r2SCAN predicts that an In atom (bonded to 5 O at 2.07 to 2.34 Å) in amorphous In-Ga-Zn-O (In:Ga:Zn = 2:3:1) (defect-free, quenched sample 8) (remark: such values missed their lab check, which had only other elements; a learned potential made the glass) has a quadrupole coupling C_Q of ¹¹⁵In of 300 MHz and a field-gradient asymmetry η of 0.45.
LAK on r2SCAN geometries gives an In atom (bonded to 7 O; 3.90 Å from the defect) at an O vacancy holding one H (charge -1; as H on metal; the missing O was bonded to 1 In, 2 Ga and 1 Zn; nearest metals Ga at 1.6 Å, Ga at 1.6 Å, Zn at 2.1 Å, In at 2.1 Å and In at 3.7 Å) in amorphous In-Ga-Zn oxide (In:Ga:Zn = 2:1:1) (remark: such values missed their lab check, which had only other elements; a learned potential made the glass; it may ionize in a larger cell; metals trap two of the electrons, and in HSE06 such forms are almost never as stable as charge +1) a quadrupole coupling C_Q of ¹¹⁵In of -334 MHz.
r2SCAN predicts that an In atom (bonded to 5 O; 3.70 Å from the defect) at an O vacancy (charge +2; the missing O was bonded to 3 In; nearest metals In at 2.3 Å, In at 2.4 Å, In at 2.4 Å, In at 3.2 Å and In at 3.5 Å) in amorphous In-Zn oxide (In:Zn = 5:1) (remark: such values missed their lab check, which had only other elements; a learned potential made the glass) has a quadrupole coupling C_Q of ¹¹⁵In of 205 MHz and a field-gradient asymmetry η of 0.29.
HSE06 on r2SCAN geometries predicts that an In atom (bonded to 5 O; 3.62 Å from the defect) at an O vacancy holding two H (charge 0; as two H on metals; the missing O was bonded to 2 Ga and 1 Zn; nearest metals Ga at 1.6 Å, Ga at 2.1 Å, Zn at 2.1 Å, Ga at 3.2 Å and In at 3.5 Å) in amorphous In-Ga-Zn oxide (In:Ga:Zn = 10:1:1) (remark: such values missed their lab check, which had only other elements; a learned potential made the glass; includes a lasting rearrangement of the glass) has a quadrupole coupling C_Q of ¹¹⁵In of -282 MHz.
HSE06 on r2SCAN geometries gives an In atom (bonded to 4 O; 3.71 Å from the defect) at interstitial H (charge -1; as H on metal; nearest metals Zn at 1.6 Å, Zn at 1.7 Å, Zn at 2.8 Å, Zn at 3.1 Å and Zn at 3.2 Å) in a-In-Zn-O (cation ratio In:Zn = 1:3) (remark: such values missed their lab check, which had only other elements; a learned potential made the glass; usually not the lowest form at this charge; includes a lasting rearrangement of the glass) a quadrupole coupling C_Q of ¹¹⁵In of 245 MHz.
HSE06 on r2SCAN geometries gives an In atom (bonded to 5 O at 2.10 to 2.22 Å) in amorphous In<sub>2</sub>O<sub>3</sub> (defect-free, quenched sample 6) (remark: such values missed their lab check, which had only other elements; a learned potential made the glass) a quadrupole coupling C_Q of ¹¹⁵In of 303 MHz.
LAK on r2SCAN geometries predicts that an In atom (bonded to 4 O; 3.82 Å from the defect) at an O vacancy (charge +2; the missing O was bonded to 1 In, 1 Ga and 1 Zn; nearest metals Zn at 2.7 Å, Zn at 2.7 Å, Ga at 2.8 Å, In at 3.1 Å and Ga at 3.6 Å) in amorphous In-Ga-Zn-O (In:Ga:Zn = 2:1:2) (remark: such values missed their lab check, which had only other elements; a learned potential made the glass; includes a lasting rearrangement of the glass; the sign means little, as η is near 1) has a quadrupole coupling C_Q of ¹¹⁵In of 167 MHz.
HSE06 on r2SCAN geometries predicts that an In atom (bonded to 6 O; 3.16 Å from the defect) at interstitial H (charge -1; as H on metal; nearest metals Ga at 1.6 Å, Zn at 1.8 Å, Ga at 3.1 Å, In at 3.2 Å and Ga at 3.3 Å) in amorphous In-Ga-Zn oxide (In:Ga:Zn = 1:3:2) (remark: such values missed their lab check, which had only other elements; a learned potential made the glass; usually not the lowest form at this charge) has a quadrupole coupling C_Q of ¹¹⁵In of -372 MHz.
r2SCAN gives an In atom (bonded to 6 O; to 5 O without the defect; 3.75 Å from the defect) at interstitial H (charge -1; as H on metal; nearest metals Zn at 1.6 Å, Ga at 1.8 Å, Zn at 2.9 Å, Ga at 3.0 Å and Ga at 3.3 Å) in amorphous In-Ga-Zn oxide (In:Ga:Zn = 1:1:2) (remark: such values missed their lab check, which had only other elements; a learned potential made the glass; usually not the lowest form at this charge; includes a lasting rearrangement of the glass) a quadrupole coupling C_Q of ¹¹⁵In of 109 MHz and a field-gradient asymmetry η of 0.39.
HSE06 on r2SCAN geometries predicts that an In atom (bonded to 6 O at 2.14 to 2.43 Å) in amorphous In-Ga oxide (In:Ga = 2:1) (defect-free, quenched sample 3) (remark: such values missed their lab check, which had only other elements; a learned potential made the glass) has a quadrupole coupling C_Q of ¹¹⁵In of 174 MHz.
r2SCAN gives an In atom (bonded to 6 O; 2.65 Å from the defect) at interstitial H (charge +1; as a hydroxyl; nearest metals In at 2.5 Å, In at 2.7 Å, In at 2.8 Å, Zn at 2.9 Å and Zn at 3.1 Å) in amorphous In-Ga-Zn-O (In:Ga:Zn = 2:1:3) (remark: such values missed their lab check, which had only other elements; a learned potential made the glass) a quadrupole coupling C_Q of ¹¹⁵In of 341 MHz and a field-gradient asymmetry η of 0.24.
HSE06 on r2SCAN geometries gives an In atom (with a share of the trapped electrons; neighbours O at 2.15, 2.20, 2.33 and 2.34 Å; nearest metal Ga at 2.62 Å; 2.82 Å from the defect) at interstitial H (charge -1; as a hydroxyl; nearest metals Ga at 2.3 Å, Ga at 2.7 Å, Ga at 2.7 Å, Ga at 2.7 Å and In at 2.8 Å) in a-In-Ga-O (cation ratio In:Ga = 1:5) (remark: such values missed their lab check, which had only other elements; a learned potential made the glass; metals trap two of the electrons, and in HSE06 such forms are almost never as stable as charge +1; includes a lasting rearrangement of the glass) a quadrupole coupling C_Q of ¹¹⁵In of -506 MHz and a field-gradient asymmetry η of 0.20.
r2SCAN gives an In atom (bonded to 5 O at 2.10 to 2.27 Å) in a-In-Zn-O (cation ratio In:Zn = 1:1) (defect-free, quenched sample 7) (remark: such values missed their lab check, which had only other elements; a learned potential made the glass) a quadrupole coupling C_Q of ¹¹⁵In of -197 MHz and a field-gradient asymmetry η of 0.28.
HSE06 on r2SCAN geometries predicts that an In atom (bonded to 7 O; to 6 O without the defect; 2.62 Å from the defect) at interstitial H (charge -1; as a hydroxyl; nearest metals Ga at 2.4 Å, In at 2.6 Å, Ga at 2.7 Å, Ga at 2.8 Å and Ga at 3.1 Å) in a-In-Ga-O (cation ratio In:Ga = 1:2) (remark: such values missed their lab check, which had only other elements; a learned potential made the glass; metals trap two of the electrons, and in HSE06 such forms are almost never as stable as charge +1; includes a lasting rearrangement of the glass) has a quadrupole coupling C_Q of ¹¹⁵In of -125 MHz.
HSE06 on r2SCAN geometries predicts that an In atom (bonded to 6 O at 2.07 to 2.46 Å) in amorphous In-Zn oxide (In:Zn = 2:1) (defect-free, quenched sample 7) (remark: such values missed their lab check, which had only other elements; a learned potential made the glass; the sign means little, as η is near 1) has a quadrupole coupling C_Q of ¹¹⁵In of -314 MHz.
LAK on r2SCAN geometries gives an In atom (bonded to 6 O; 3.36 Å from the defect) at interstitial H (charge +1; as a hydroxyl; nearest metals In at 2.6 Å, In at 2.6 Å, In at 3.0 Å, In at 3.4 Å and In at 3.4 Å) in a-In-Ga-O (cation ratio In:Ga = 1:1) (remark: such values missed their lab check, which had only other elements; a learned potential made the glass; the sign means little, as η is near 1) a quadrupole coupling C_Q of ¹¹⁵In of -140 MHz.
r2SCAN gives an In atom (bonded to 5 O at 2.06 to 2.23 Å) in amorphous In-Ga-Zn-O (In:Ga:Zn = 4:1:1) (defect-free, quenched sample 7) (remark: such values missed their lab check, which had only other elements; a learned potential made the glass) a quadrupole coupling C_Q of ¹¹⁵In of 188 MHz and a field-gradient asymmetry η of 0.86.
LAK on r2SCAN geometries predicts that an In atom (bonded to 6 O; 3.49 Å from the defect) at interstitial H (charge -1; as a hydroxyl; nearest metals In at 2.6 Å, In at 2.6 Å, In at 2.9 Å, In at 3.2 Å and In at 3.5 Å) in a-In-Ga-O (cation ratio In:Ga = 3:1) (remark: such values missed their lab check, which had only other elements; a learned potential made the glass; metals trap two of the electrons, and in HSE06 such forms are almost never as stable as charge +1) has a quadrupole coupling C_Q of ¹¹⁵In of 266 MHz.
LAK on r2SCAN geometries predicts that an In atom (bonded to 6 O; 3.62 Å from the defect) at an O vacancy holding one H (charge -1; as H on metal; the missing O was bonded to 4 In; nearest metals In at 2.1 Å, In at 2.1 Å, In at 2.5 Å, In at 2.6 Å and In at 2.8 Å) in amorphous In-Ga-Zn oxide (In:Ga:Zn = 3:1:1) (remark: such values missed their lab check, which had only other elements; a learned potential made the glass; it may ionize in a larger cell; metals trap two of the electrons, and in HSE06 such forms are almost never as stable as charge +1) has a quadrupole coupling C_Q of ¹¹⁵In of -142 MHz.
r2SCAN predicts that an In atom (with a share of the trapped electrons; neighbours O at 2.13, 2.14, 2.14, 2.19 and 2.38 Å; nearest metal Zn at 2.88 Å; 2.39 Å from the defect) at an O vacancy holding one H (charge -1; as H on metal; the missing O was bonded to 2 In, 1 Ga and 1 Zn; nearest metals In at 1.7 Å, Ga at 2.0 Å, In at 2.4 Å, Zn at 2.7 Å and Zn at 3.4 Å) in low-density a-InGaZnO<sub>4</sub> (ρ = 4.75 g/cm³) (remark: such values missed their lab check, which had only other elements; a learned potential made the glass; it may ionize in a larger cell; metals trap two of the electrons, and in HSE06 such forms are almost never as stable as charge +1) has a quadrupole coupling C_Q of ¹¹⁵In of 171 MHz and a field-gradient asymmetry η of 0.07.
HSE06 on r2SCAN geometries predicts that an In atom (bonded to 6 O at 2.10 to 2.46 Å) in amorphous In-Zn oxide (In:Zn = 1:2) (defect-free, quenched sample 5) (remark: such values missed their lab check, which had only other elements; a learned potential made the glass) has a quadrupole coupling C_Q of ¹¹⁵In of 148 MHz.
LAK on r2SCAN geometries predicts that an In atom (bonded to 5 O; 2.71 Å from the defect) at interstitial H (charge +1; as a hydroxyl; nearest metals Zn at 2.4 Å, Zn at 2.4 Å, Zn at 2.5 Å, Zn at 2.7 Å and In at 2.7 Å) in amorphous In-Ga-Zn-O (In:Ga:Zn = 1:1:4) (remark: such values missed their lab check, which had only other elements; a learned potential made the glass) has a quadrupole coupling C_Q of ¹¹⁵In of -246 MHz.
LAK on r2SCAN geometries predicts that an In atom (bonded to 6 O; 3.25 Å from the defect) at interstitial H (charge -1; as a hydroxyl; nearest metals Ga at 2.3 Å, Ga at 2.5 Å, In at 2.6 Å, In at 3.1 Å and In at 3.2 Å) in amorphous In-Ga-Zn-O (In:Ga:Zn = 3:2:1) (remark: such values missed their lab check, which had only other elements; a learned potential made the glass; metals trap two of the electrons, and in HSE06 such forms are almost never as stable as charge +1; includes a lasting rearrangement of the glass) has a quadrupole coupling C_Q of ¹¹⁵In of 248 MHz.
HSE06 on r2SCAN geometries gives an In atom (bonded to 6 O; 3.98 Å from the defect) at an O vacancy with one H 2.3 Å away (charge -1; as H on metal; the missing O was bonded to 1 In, 2 Ga and 1 Zn; the metals nearest to the vacant site are Ga at 1.6 Å, In at 1.7 Å, Ga at 2.5 Å, Zn at 2.6 Å and In at 3.7 Å) in amorphous In-Ga-Zn-O (In:Ga:Zn = 1:2:1) (remark: such values missed their lab check, which had only other elements; a learned potential made the glass; metals trap two of the electrons, and in HSE06 such forms are almost never as stable as charge +1; the sign means little, as η is near 1) a quadrupole coupling C_Q of ¹¹⁵In of 297 MHz.
HSE06 on r2SCAN geometries gives an In atom (bonded to 5 O; to 6 O without the defect; 2.42 Å from the defect) at an O vacancy (charge +2; the missing O was bonded to 2 In and 2 Zn; nearest metals In at 2.2 Å, Zn at 2.2 Å, In at 2.4 Å, Zn at 2.5 Å and Zn at 3.2 Å) in amorphous In-Zn oxide (In:Zn = 1:5) (remark: such values missed their lab check, which had only other elements; a learned potential made the glass; the structure isn't a minimum in HSE06) a quadrupole coupling C_Q of ¹¹⁵In of 170 MHz.